Calculated properties

gaseous MgMe2 (name: dimethylmagnesium) was studied in r²SCAN-D4//ωB97X-D3(BJ) (remark: not checked against measurements), where its vertical IE equals 8.31 eV and its adiabatic IE equals 7.93 eV.